Q: What does r2SCAN meta-GGA give for an ordered alloy with gallium at a site fraction x = 1/4 on the aluminum sublattice of aluminum nitride in P63mc, #186 (WZ structure, P3m1 Al3GaN4 cell, charge state q = 0, Ga substituted on whole (0001) planes) (remark: good to about 1 Å³)?
A: The volume change per Ga atom (from the pure host) is 2.1 Å³.

Task: estimate the RPBE on rescaled r2SCAN geometries result for an unsupported 1.89-nm-thick nanosheet with (001) faces, made of diplatinum silicide in I4/mmm, #139 (atomic layers: 13, termination: Si on both faces) (remark: not checked against measurements).
Answer: excess energy over the bulk crystal (0 K, surplus atoms referred to diamond Si) 0.085 eV/atom and excess energy per nominal surface area (0 K, surplus atoms referred to diamond Si) 0.81 J/m²

Task: estimate the r2SCAN+rVV10 result for the reaction O-H* + (O)2ZrCl2* → (O)3ZrCl* + HCl (later ligand exchange; following O-H* + ZrCl4 → O-ZrCl3* + HCl and then O-H* + O-ZrCl3* → (O)2ZrCl2* + HCl; the grafted Zr is bonded to two O and one OH of the surface) on OH-terminated α-Al2O3(0001) with a bridging-OH coverage of 15.3 per nm² (1.37 nm² surface cell) (remark: other bonds change too; the saddle covers only part of the step).
Answer: zero-point correction to the activation barrier -0.11 eV

Q: What does HSE06 ΔSCF give for a Si atom (bonded to 3 C at 1.84 to 1.85 Å; 2.2 Å from the defect's centre; 1.2 Å into the 4H-SiC from the interface at the Si face (0001) of 4H-SiC) at an O vacancy with added F (charge 0; spin moment 1 μB; 1.0 Å into the amorphous SiO2 from the interface at the Si face (0001) of 4H-SiC) in a stack of SiO2 on the polar faces of 4H-SiC (remark: atoms' shifts narrowly missed their lab check; one small model of the interface; the mean of any spin-split line; the frozen core made Si's shifts 12% too large in test molecules)?
A: The core-level Si 2p binding-energy shift (relative to the mean line inside the 4H-SiC without the defect) is -0.09 eV.

Task: estimate the r2SCAN+rVV10 result for the reaction Al-O-H* + SiH(NMe2)3 → Al-O-SiH(NMe2)2* + HNMe2 (next cycle's ligand exchange; following O-H* + AlMe3 → O-AlMe2* + CH4 and then O-AlMe2* + H2O → O-AlMe(OH)* + CH4 and then O-AlMe(OH)* + H2O → O-Al(OH)2* + CH4; the grafted Al is bonded to one O and one OH of the surface) on α-cristobalite SiO2(101) with 4.9 single silanols per nm² (1.63 nm² cell) (remark: the saddle covers only part of the step; the starting surface has a lower form; charges from the smooth valence density).
Answer: Bader charge of the reacting Si atom at the transition state 3.00 e and Bader charge of the reacting N atom at the transition state -1.36 e

Q: What does DFT (PBEsol) give for the band of the in-plane vibration of H bonded to three Mo (mixed with the up-and-down vibration of H bonded to three Mo; 2 modes per cell) at the reacting site after the step SiH4 → SiH3* + H* on bare Mo(110) (1.1 nm² cell) (remark: not checked against measurements; the product may have lower forms)?
A: The infrared intensity (per cell, field normal to the surface) is 0.1 km/mol.

Task: estimate the r2SCAN+rVV10 result for the reaction Ga(HCOO)* + 2 F* → GaF2(HCOO)(g) at the added Ga atom (originally bonded to 6 F) on GaF3(01-12) with one added GaF3 unit (2.01 nm² surface cell) (remark: not checked against measurements; a state may be metastable).
Answer: desorption energy of the etch product 3.15 eV

Q: What does r2SCAN+rVV10 give for a free-standing (010) slab of polar orthorhombic (Pca21) Hf0.5Zr0.5O2 with 5 cation layers ([001] polar axis, Hf and Zr on alternating atomic planes, pristine surfaces) (remark: not checked against measurements; it may have no barrier to the lower form; only metastable)?
A: The surface energy (mean of both faces) is 2.24 J/m², the energy relative to the bulk monoclinic (P21/c) phase is 782.7 meV per cation, the energy above the lowest structure found for this film is 142 meV per cation and the magnitude of the difference between its faces' vacuum levels is 0.17 eV.

Q: What does DFT (PBEsol) give for Pt(111) with a quarter monolayer of N (remark: the added element's arrangement is assumed)?
A: The work function is 5.87 eV.

Task: estimate the r2SCAN meta-GGA result for a complex of magnesium substituting for gallium and beryllium substituting for gallium in monoclinic gallium oxide (lowest-energy configuration for each charge state) (remark: the pair may not be bound; not checked against measurements).
Answer: lowest principal value of the elastic dipole (positive if it expands the crystal) (charge -2, Fermi level at the valence band top) -4.9 eV, middle principal value of the elastic dipole (positive if it expands the crystal) (charge -2, Fermi level at the valence band top) -4.6 eV and highest principal value of the elastic dipole (positive if it expands the crystal) (charge -2, Fermi level at the valence band top) -1.9 eV

Q: What does r2SCAN meta-GGA give for an O atom (bonded to 2 Ga and 1 Zn; 2.98 Å from the defect) at interstitial H (charge -1; as H on metal; nearest metals Ga at 1.6 Å, Zn at 1.8 Å, Ga at 2.9 Å, Ga at 3.2 Å and Zn at 3.2 Å) in amorphous Ga-Zn-O with Ga:Zn = 2:1 (remark: such values missed their lab check; a learned potential made the glass; usually not the lowest form at this charge)?
A: The quadrupole coupling C_Q of ¹⁷O is 4.98 MHz and the field-gradient asymmetry η is 0.78.

Task: estimate the r2SCAN+rVV10//rev-vdW-DF2 result for chd adsorbed on Ru(0001) precovered with 1.3 hfac per nm² (1.59 nm² cell, chd: 1,3-cyclohexadiene, hfac: hexafluoroacetylacetonate) (remark: the same calculation in rev-vdW-DF2 missed its lab check on clean surfaces; the clean surface's cell may differ in width).
Answer: change in adsorption energy from the clean surface (positive if weaker) -0.23 eV

Task: estimate the r2SCAN-D4//ωB97X-D3(BJ) result for the prereaction complex for gas-phase formation of Ni(PH2)Cl and HCl from NiCl2 and PH3 by protonolysis (total spin 1) (remark: not checked against measurements).
Answer: enthalpy at 298 K relative to the separated reactants -91.2 kJ/mol

Q: What does r2SCAN on r2SCAN+rVV10 geometries give for an Al atom (in AlCl2; bonded to 2 Cl, and to 2 N and Ga of the surface) of reacted AlCl3 (split into AlCl2 (on Ga and N) and Cl (on Ga)) on clean (10-10) surface of GaN (areal coverage of 1.01 per square nanometer) (remark: other products may be lower)?
A: The Bader charge of Al (ground state) is 2.39 e, the Bader charge of Al (with the core hole, counting its charge) is 2.54 e and the adsorbate's gain of Bader electrons with the core hole (which overstates the charge transfer) is 0.46.

Task: estimate the r2SCAN meta-GGA result for Mg on Ga's site with added H near the interface of Al2O3 on GaN(0001) (Ga-face GaN(0001)/Al2O3, interface no. 1, 3.5 Å on the GaN side) (remark: one site in one model; its depth differs with its charge; not checked against measurements).
Answer: passivation reaction energy (negative if exothermic) exchanging atoms with H2 molecules (Fermi level at mid-gap of GaN) -0.35 eV

Q: What does PBE0-D3(BJ)//ωB97X-D3(BJ) give for gaseous CrO2(OiPr)2 (name: diisopropoxodioxochromium) (remark: not checked against measurements; the double hybrid and the other functionals disagree; the ion is at best metastable)?
A: The adiabatic ionization energy is 9.41 eV.

Task: estimate the r2SCAN+rVV10//rev-vdW-DF2 result for the reaction Ni(CH3N(CH3)CH2CHN(CH3)CH3)Cl2* → NiCl2* + CH3N(CH3)CH2CHN(CH3)CH3* on Ni/Si-terminated NiSi(010) (axes b < a < c) (remark: this method puts whole depositions too far uphill).
Answer: reaction energy (each species adsorbed separately) -1.09 eV

Task: estimate the r2SCAN meta-GGA result for an O atom (bonded to 3 Ga at 1.81 to 2.00 Å) in amorphous In-Ga-O with In:Ga = 2:1 (no defects, quench #6) (remark: such values missed their lab check; a learned potential made the glass).
Answer: quadrupole coupling C_Q of ¹⁷O 5.32 MHz and field-gradient asymmetry η 0.64

Q: What does HSE06 hybrid DFT give for a complex of lanthanum substituting for zirconium and germanium substituting for zirconium in baddeleyite (zirconia) (charge 0, spin 1/2, about C1 symmetry, nucleus: O with 3 Zr at 2.06 to 2.14 Å, 2.7 Å from the atom with the most spin) (remark: a lower, rearranged state exists)?
A: The isotropic ¹⁷O hyperfine coupling a is -4.87 MHz, the axial ¹⁷O hyperfine coupling b (A∥ = a + 2b) is -3.72 MHz, the quadrupole coupling eQVzz/h of ¹⁷O is -0.60 MHz, the field-gradient asymmetry η is 0.48, the net spin on the atom (in its Voronoi cell) is 0.020 electrons and the net s spin on the atom (in its PAW sphere) is 0.001 electrons.

Task: estimate the HSE06 hybrid DFT result for Si on As's site next to Zn on Ga's site in zinc-blende GaAs in F-43m (charge -1, spin 1/2, about C3v symmetry, nucleus: Si with 3 Ga at 2.38 Å and 1 Zn at 2.55 Å, part of the defect and with the most spin) (remark: the isotropic part lacks core polarization).
Answer: isotropic ²⁹Si hyperfine coupling a -40.6 MHz and axial ²⁹Si hyperfine coupling b (A∥ = a + 2b) -47.9 MHz

Q: What does ωB97M-V//ωB97X-D3(BJ) give for the gas-phase ligand exchange PtH(CH3)2Cp + SiH4 → PtH2(CH3)Cp + SiH3CH3 (remark: not checked against measurements)?
A: The activation enthalpy at 298 K (from separated reactants, singlet path) is 188.2 kJ/mol.

Q: What does r2SCAN+rVV10 give for wurtzite ZnO with Li on 4.17% of the cation sites and compensating vacancies on 2.08% of the O sites (zero external stress, single Zn46Li2O47 SQS cell, concerted ferroelectric switching via layered hexagonal geometry) (remark: not checked against measurements)?
A: The switching barrier is 86.7 meV per formula unit, the energy of the reversed state relative to the start, with the dopants left in place is 0.2 meV per formula unit and the spontaneous polarization (half the charge switched along c) is 82.6 μC/cm².

Q: What does RPBE give for transgranular (lattice) diffusion of Au in fcc Ir (remark: the same calculation in r2SCAN missed its lab check)?
A: The activation energy including any defect formation is 3.72 eV.

Task: estimate the rev-vdW-DF2 result for the reaction 13/5 Ti5Si3(s) + SiH2Cl2(g) → 11/5 Ti5Si4(s) + TiCl2(s) + TiH2(s) (remark: not checked against measurements).
Answer: electronic reaction energy -3.36 eV, reaction free energy with each gas at 1 bar (200 °C) -2.16 eV, reaction free energy with each gas at 1 bar (300 °C) -1.93 eV and reaction free energy with each gas at 1 bar (400 °C) -1.69 eV